Calculated properties

* CaZnGe (P63/mmc): r2SCAN cell parameter a 4.256 Å, unit-cell parameter c 8.271 Å
* FeGa5 (I4/mcm), Fe-site Co (CoFe), 1 in 8: r2SCAN cell parameter a 6.346 Å, unit-cell parameter c 9.483 Å, average distance from the dopant site to its 10 nearest neighbors 2.541 Å, relative variation of the volume per atom -0.320 %
* Ni2Ge (P63/mmc), Ge-site Cr (CrGe), 1 in 12: r2SCAN cell parameter a 3.989 Å, unit-cell parameter c 5.020 Å, average distance from the dopant site to its 11 nearest neighbors 2.541 Å, relative variation of the volume per atom 0.175 %
* L12 Pt3Sn (Pm-3m), Sn-site Ag (AgSn), 1 in 8: r2SCAN cell parameter a 4.017 Å, average distance from the dopant site to its 12 nearest neighbors 2.847 Å, relative variation of the volume per atom -0.591 %
* D03 Fe3Al, Al-site Pd (PdAl), 1 in 8: PBEsol cell parameter a 5.680 Å, average distance from the dopant site to its 8 nearest neighbors 2.490 Å, relative variation of the volume per atom 1.066 %
* ordered Ta0.25Nb0.75P (Cm), Nb-site Ti (TiNb) (site 3 of 3), 16.7% Ti: r2SCAN cell parameter a 11.89 Å, lattice parameter b 3.328 Å, unit-cell parameter c 6.662 Å, average distance from the dopant site to its 6 nearest neighbors 2.520 Å, relative variation of the volume per atom -0.404 %
* zinc-blende ZnTe, Zn-site Mn (MnZn), 1 in 16: r2SCAN cell parameter a 6.128 Å, average distance from the dopant site to its 4 nearest neighbors 2.714 Å, relative variation of the volume per atom 0.688 %
* AgGaP2Se6 (P-31c), Ga-site Sn (SnGa), 1 in 4: r2SCAN+D3(BJ) cell parameter a 6.409 Å, unit-cell parameter c 13.32 Å, average distance from the dopant site to its 6 nearest neighbors 2.839 Å, relative variation of the volume per atom 1.083 %
* TaVB3 (Cmcm): r2SCAN cell parameter a 3.192 Å, lattice parameter b 18.71 Å, unit-cell parameter c 3.047 Å, calculated density 9.643 g cm⁻³, average nearest-neighbor distance 1.995 Å, shortest interatomic distance d_min 1.769 Å
* ordered W0.75Mo0.25Se2 (P-6m2), Se-site Te (TeSe) (site 4 of 4), 1 in 24: r2SCAN+D3(BJ) cell parameter a 3.309 Å, unit-cell parameter c 26.25 Å, average distance from the dopant site to its 3 nearest neighbors 2.704 Å, relative variation of the volume per atom 1.061 %
* La3Pt2AuIn3 (P-62m): r2SCAN cell parameter a 7.774 Å, unit-cell parameter c 4.199 Å, calculated density 10.19 g cm⁻³, average nearest-neighbor distance 2.979 Å, average distance from Au to its 6 nearest neighbors 2.870 Å
* 2H-NbSe2 (P63/mmc), N substituting for Se, 1 in 16: r2SCAN+D3(BJ) cell parameter a 3.433 Å, unit-cell parameter c 12.89 Å, average distance from the dopant site to its 3 nearest neighbors 2.018 Å, relative variation of the volume per atom -1.442 %
* MgSe (Pmmn), Se-site S (SSe) (site 2 of 2), 2.78% S: HSE06 cell parameter a 4.222 Å, lattice parameter b 12.97 Å, unit-cell parameter c 6.205 Å, average distance from the dopant site to its 4 nearest neighbors 2.479 Å, relative variation of the volume per atom -0.351 %
* ordered In0.5Al0.5P0.5Sb0.5 (Pmm2), In-site Pb (PbIn) (site 3 of 3), 1 in 6: r2SCAN cell parameter a 4.284 Å, lattice parameter b 4.258 Å, unit-cell parameter c 18.20 Å, average distance from the dopant site to its 4 nearest neighbors 2.836 Å, relative variation of the volume per atom 1.700 %
* Sc2V2O7 (C2/m): r2SCAN cell parameter a 6.251 Å, lattice parameter b 8.914 Å, unit-cell parameter c 5.091 Å, lattice angle β of the conventional cell 99.97 deg
* pyrochlore Ca2Nb2O7, O-site Si (SiO) (next to 4 Ca), 1 in 28: r2SCAN cell parameter a 10.58 Å, average distance from the dopant site to its 4 nearest neighbors 2.652 Å, relative variation of the volume per atom 3.892 %
* TiZrCN (R3m): r2SCAN cell parameter a 3.169 Å, unit-cell parameter c 15.50 Å
* hexagonal MoTe2, Mo-site Y (YMo), 1 in 8: rev-vdW-DF2 cell parameter a 3.585 Å, unit-cell parameter c 14.01 Å, average distance from the dopant site to its 6 nearest neighbors 2.934 Å, relative variation of the volume per atom 2.512 %
* ScPdZn4 (F-43m): r2SCAN cell parameter a 7.110 Å
* CdHg2Se2Te (Cm), Te-site Br (BrTe), 1 in 6: r2SCAN cell parameter a 7.767 Å, lattice parameter b 13.43 Å, unit-cell parameter c 7.274 Å, average distance from the dopant site to its 4 nearest neighbors 3.071 Å, relative variation of the volume per atom 0.967 %
* wurtzite BP (P63mc), P-site Sn (SnP), 1 in 18: r2SCAN cell parameter a 3.209 Å, unit-cell parameter c 5.346 Å, average distance from the dopant site to its 4 nearest neighbors 2.190 Å, relative variation of the volume per atom 2.424 %
* YGa3 (R-3m): r2SCAN cell parameter a 6.210 Å, unit-cell parameter c 27.46 Å, calculated density 6.477 g cm⁻³, average nearest-neighbor distance 2.783 Å, shortest interatomic distance d_min 2.614 Å
* CrMnAl (I4mm), Cr-site Nb (NbCr), 1 in 9: r2SCAN cell parameter a 2.873 Å, unit-cell parameter c 8.792 Å, average distance from the dopant site to its 13 nearest neighbors 2.672 Å, relative variation of the volume per atom 2.687 %
* Pb4Sn3S7 (Cm): r2SCAN cell parameter a 7.234 Å, lattice parameter b 4.177 Å, unit-cell parameter c 23.99 Å
* AuBiO2 (P21/m): r2SCAN cell parameter a 6.435 Å, lattice parameter b 3.613 Å, unit-cell parameter c 6.713 Å, calculated density 10.38 g cm⁻³, average nearest-neighbor distance 2.063 Å, lattice angle β of the conventional cell 116.1 deg
* BiIn2GaS6 (P21/m): r2SCAN cell parameter a 11.32 Å, lattice parameter b 3.819 Å, unit-cell parameter c 12.38 Å, calculated density 4.872 g cm⁻³, average nearest-neighbor distance 2.480 Å, lattice angle β of the conventional cell 116.8 deg
* MnNi2, slab model of the (001) surface, about 11 Å thick ({100} on the underlying cubic axes): PBEsol cell parameter a 3.502 Å, lattice parameter b 3.502 Å, average nearest-neighbor distance 2.446 Å, height difference Δz between the highest and lowest atoms 8.976 Å
* Hf2Ta2V3C7 (R3m): r2SCAN cell parameter a 3.110 Å, unit-cell parameter c 52.91 Å
* TaNb2MoS8 (P1): rVV10 cell parameter a 3.335 Å, lattice parameter b 5.786 Å, unit-cell parameter c 12.74 Å
* CoPtNi6 (P-6m2): PBEsol cell parameter a 5.010 Å, unit-cell parameter c 4.086 Å
* MnFeSi2 (P4/mmm), Fe-site Co (CoFe), 1 in 8: r2SCAN cell parameter a 3.885 Å, unit-cell parameter c 2.738 Å, average distance from the dopant site to its 8 nearest neighbors 2.397 Å, relative variation of the volume per atom 0.001 %
* Si-III, substitutional Bi atom (BiSi), 1 in 64: r2SCAN cell parameter a 6.673 Å, average distance from the dopant site to its 4 nearest neighbors 2.682 Å, relative variation of the volume per atom 1.146 %